Calculated properties

the reaction Al(CH3)3* → Al(CH3)2* + CH3* on Al-terminated RuAl(100) precovered with 6.5 CH3 per nm², 1.07 nm² cell; RPBE//rev-vdW-DF2 (remark: the layer rearranges into a higher form than its reference, and a lower one may exist; only an estimate, as no saddle converged); transition-state energy relative to the gas-phase reactant 2.64 eV
tungsten aluminium boride MAB phase, J ⟂ [100] within the (001) surface plane, single crystal, Fuchs-Sondheimer-type diffuse surfaces with p = 0; r2SCAN + a Boltzmann size-effect model (remark: not checked against measurements; its bulk resistivity comes from a calculation that missed its lab check); line resistivity at 295 K (5 nm CD, aspect ratio 1) 198 μΩ-cm; line resistivity at 295 K (10 nm CD, aspect ratio 1) 127 μΩ-cm; line resistivity at 295 K (20 nm CD, aspect ratio 1) 90.7 μΩ-cm
distorted cubic TaN(100) without adsorbates, C atom (bonded to 3 H and Si; one of 4 alike) of intact adsorbed SiMe3(NHSiMe3), surface coverage 0.65 nm⁻²; r2SCAN+rVV10 (remark: the thin slab distorts; the surface is metastable, as it has a lower form; at best metastable, as a reacted form is lower); bonded C–H distance 1.09 Å; bonded C–Si distance 1.87 Å; height relative to the topmost heavy atom of the surface before adsorption 3.6 Å
gas-phase reaction TeEt2 + H2O → TeEt(OH) + C2H6; r2SCAN-D4//PBE0-D3(BJ) (remark: not checked against measurements; the barrier from the reactants' complex may be much higher); ΔH‡ (298 K), one step, relative to separated reactants 234.1 kJ mol⁻¹
C5H7O2⁻ binding to [Y(H2O)8]³⁺ in water to give [Y(C5H7O2)(H2O)6]²⁺ with release of 2 H2O, ligand, in any protonation state: acetylacetonate; PBE0-D3(BJ)/SMD//B3LYP-D4 with no outer waters (remark: the same calculation in ωB97M-V/SMD missed its lab check; the method's mean absolute error on like measurements is 8.8 log units); binding constant expressed as log10 K at 25 °C 15.2
a-InGaZnO4 at a low density of 4.75 g/cm³, O atom (bonded to 2 In, 1 Ga and 1 Zn; 3.91 Å from the defect) at interstitial H (charge +1; as a hydroxyl; nearest metals In at 2.6 Å, In at 2.6 Å, In at 3.0 Å, Ga at 3.0 Å and Zn at 3.3 Å); LAK on r2SCAN geometries (remark: such values missed their lab check; a learned potential made the glass); NQCC C_Q for ¹⁷O -2.82 MHz
wurtzite beryllia [#186], chlorine-on-oxygen substitution; DD-RSH-CAM; dNN(Cl–Be) at q = +1 1.99 Å; displacement of Cl from the lattice site in charge state +1 0.02 Å; dNN(Cl–Be) at q = -1 1.96 Å; displacement of Cl from the lattice site in charge state -1 0.03 Å
gaseous Mo(iPrCp)H2⁺, triplet, rearranged, cation of: dihydrido(isopropylcyclopentadienyl)molybdenum; B2GP-PLYP-D3(BJ)//ωB97X-D3(BJ); singlet–triplet splitting ΔEST (singlet minus triplet, no ZPE) 0.01 eV; ΔE_elec (quintet − triplet) 0.40 eV
the reaction CCCCC* → CCCC* + C* on Mo(110); rev-vdW-DF2 (remark: this method missed its lab check); barrier height from the adsorbed reactant to the transition state 0.83 eV
monoclinic hafnium dioxide, lutetium-on-hafnium substitution, net magnetization 2 μB (q = +1), 1 μB (q = 0); DD-r2SCAN (remark: the same atoms are lower as another defect; the host itself traps this carrier about as well); transition level ε(+/0) measured from the VBM 0.75 eV; donor ionization energy (+/0) 5.83 eV
substitutional fluorine impurity (F_O) in an amorphous oxide of Ga and Zn in the atomic ratio 5:1, O site, originally CN = 3 with r(O–Ga) = 1.79, 1.88, 1.91 Å; HSE06 (remark: a learned potential made the glass; not checked against measurements; one site in one model); O vacancy filling energy relative to ½F2 (q = 0 empty, q = +1 filled, EF at the CBM, negative if exothermic) -2.13 eV
amorphous In-Ga-Zn-O (In:Ga:Zn = 2:2:1), O atom (bonded to 2 In and 1 Ga; 3.84 Å from the defect) at interstitial H (charge -1; as a hydroxyl; nearest metals Ga at 2.4 Å, Zn at 2.4 Å, Ga at 2.6 Å, In at 2.8 Å and Zn at 2.9 Å); LAK on r2SCAN geometries (remark: such values missed their lab check; a learned potential made the glass; it may ionize in a larger cell; metals trap two of the electrons, and in HSE06 such forms are almost never as stable as charge +1); NQCC C_Q for ¹⁷O 5.04 MHz
cleavage of the SeOCl–O bond in gas-phase SeO2Cl; CCSD(T)//ωB97X-D3(BJ) (remark: not checked against measurements); energy required to break the bond at T = 0 K 2.44 eV
clean monoclinic ZrO2(-111) surface, surface O atom (bonded to 2 Zr, and to Si of the adsorbate; 0.1 Å above the adsorbate-free surface's top heavy atom) beside reacted Si2H6 (split into SiH3 (on O) and SiH3 (on Zr)), surface coverage 0.75 nm⁻²; HSE06 ΔSCF on r2SCAN+rVV10 geometries (remark: its lab check passed, but had no case like this; other products may be lower); O 1s core-level binding energy (CLBE, from the surface's pre-adsorption vacuum level, aligned to one measured peak) 535.99 eV; EB(O 1s) − EB(substrate O 1s) 0.81 eV
TiTaN2 [#141], neutral missing nitrogen atom, alloy with an ordered atomic arrangement; RPBE on r2SCAN geometries (remark: not checked against measurements); formation energy referenced to N2 1.51 eV
the reaction NH3* → NH2* + H* on Rh(111) precovered with 1.9 (Cp) per nm², 1.57 nm² cell; RPBE//rev-vdW-DF2 (remark: not checked against measurements); reaction energy with each species adsorbed separately 0.21 eV
NF3 adsorbed on H-terminated Ge(100)-(2×1) with one H per dimer atom, coverage 0.78 per nm², reacted: split into NF2 (on Ge) and F (on Ge), 1 F-N bond opened; RPBE-D3//r2SCAN+rVV10 (remark: not checked against measurements; other products may be lower); reactive adsorption energy relative to the gas-phase molecule (negative = exothermic) -1.90 eV
amorphous WO3 surface bearing 4.1 OH groups per square nanometer, a model of the native oxide on W metal, MoO2Br2 adsorbed, cell footprint 1.46 nm²; rev-vdW-DF2//r2SCAN+rVV10 (remark: not checked against measurements; one patch of a glass that a learned potential made); molecular adsorption energy, E(surface + molecule) − E(surface) − E(molecule) -0.59 eV
decomposition of surface-bound CH3C(CH2)(CH3)N to surface-bound CH3C(CH2)CH3 and nitrogen adatom on W(110); harmonic transition-state theory on RPBE//rev-vdW-DF2; log10 of the rate constant of the forward reaction in s⁻¹ at 200 °C 6.0; log10 of the rate constant of the forward reaction in s⁻¹ at 300 °C 7.3; log10 of the rate constant of the forward reaction in s⁻¹ at 400 °C 8.2; log10 of the backward rate constant in site⁻¹ s⁻¹ at 300 °C and unit coverages 2.1
antipolar orthorhombic (Pbca) HfO2 doped with 6.25 cat.% Nd, charge-compensated by oxygen vacancies on 1.56% of the O sites, zero external stress, random alloy modelled by one Hf30Nd2O63 SQS; r2SCAN+rVV10; cell volume normalized per cation site 33.56 Å³
Ir(111) with an adatom, reaction Ir* + 2 HCl(g) + 2 CO(g) → IrCl2(CO)2(g) + H2(g) at the added Ir atom (originally bonded to 3 Ir), 1.59 nm² cell; rev-vdW-DF2//r2SCAN+rVV10 (remark: not checked against measurements; a structure isn't fully relaxed; its electronic state is in doubt); overall reaction energy per atom removed -2.37 eV
ordered Hf0.5Zr0.5O2 [#65], arsenic at an interstitial site; HSE06 (remark: a lower state may be missing; a charge may not be stable; the carriers may be the host's own; the host's gap may be too narrow; this method missed its lab check); transition level ε(4−/5−) measured from the VBM 5.03 eV; transition level ε(4−/5−) measured down from the CBM 0.29 eV
tetragonal (P42/nmc) ZrO2 with Ga on 6.25% of the cation sites and Nb on 6.25% of the cation sites, stress-free, one quasi-random Zr28Ga2Nb2O64 cell; r2SCAN+rVV10; Bader charge of Ga (average) 2.00 e; Bader charge of Zr (average) 2.70 e; Bader charge of Nb (average) 2.87 e; Bader charge of O (average) -1.33 e
H-covered Ru(0001) (θ = 1 ML, fcc sites), reacted CF3COOH (turned into C2H2F3O2 (with H from the slab, on Ru)), surface coverage 0.99 nm⁻²; r2SCAN on r2SCAN+rVV10 geometries (remark: other products may be lower); Φ_(surface+adsorbate) 5.14 eV